| Compound | Case | Method | Remark | Core-level C 1s binding-energy shift (relative to C bonded to 3 H and C in gaseous Nb(NtBu)(NEt2)3, 1.53 Å from its heavy neighbour) [eV] | Initial-state part of the C 1s shift (relative to C bonded to 3 H and C in gaseous Nb(NtBu)(NEt2)3, 1.53 Å from its heavy neighbour) [eV] | Final-state (screening) part of the C 1s shift (relative to C bonded to 3 H and C in gaseous Nb(NtBu)(NEt2)3, 1.53 Å from its heavy neighbour) [eV] |
|---|---|---|---|---|---|---|
| α-cristobalite SiO2(101) with 4.9 single silanols per nm² | C atom (in C16H41N4Nb; bonded to 3 H and C; one of 9 alike) of reacted Nb(NtBu)(NEt2)3 (turned into C16H41N4Nb (with H2 from the slab, on O)), coverage 0.61 per nm² | r2SCAN ΔSCF on r2SCAN+rVV10 geometries | not checked against measurements; other products may be lower | 0.53 | 1.01 | -0.48 |